Simulation summary

Crystal	Space group	System	Theory	Formation energy [eV/atom]
Zn<sub>4</sub>S<sub>2</sub>TeSe	P-4m2, No. 115	(1,1) superlattice	DFT-PBE	-0.65
HfTiMo2CN3	P3m1	1 + 1 superlattice	DFT-PBE	-0.67